According to r²SCAN on r²SCAN+rVV10 geometries, a surface Ni atom (bonded to H and 5 Si, and to Si of the adsorbate; 0.2 Å above the adsorbate-free surface's top heavy atom) beside reacted SiH4 (split into SiH3 (on Ni and Si) and H (on Si)) on pristine NiSi(010) in the Pnma setting with b as the smallest lattice parameter (adsorption density 0.89 nm⁻²) (remark: the thin slab distorts; the surface is metastable, as it has a lower form; other products may be lower) has an atoms-in-molecules (AIM) charge on Ni in the ground state of -0.20 e and a Bader charge on core-ionised Ni, counting the hole's positive charge of 0.12 e.